PBEsol gives YNi₃Mn₂ intermetallic [P6/mmm] a V/N of 14.0 Å3/atom. r2SCAN gives VMo intermetallic [Cmmm] a V/N of 14.4 Å3/atom. r2SCAN gives scandium cadmium aluminum oxide (ScCd₃AlO₆) [R3m] a V/N of 13.3 Å3/atom. HSE06 gives La₄Ga₂Al intermetallic [R-3m] a V/N of 29.8 Å3/atom. PBEsol predicts that hafnium gallium oxide (Hf₂GaO) [Cm] has a V/N of 15.1 Å3/atom. PET-OMat-S (machine-learned potential) predicts that B₃As₂Sb [I-4m2] (under 10 GPa pressure) has a V/N of 14.3 Å3/atom. PBEsol predicts that magnesium tantalum oxide (MgTa₂O₅) [Cmcm] has a V/N of 14.1 Å3/atom. r2SCAN predicts that RuNbCN [Amm2] has a V/N of 10.5 Å3/atom.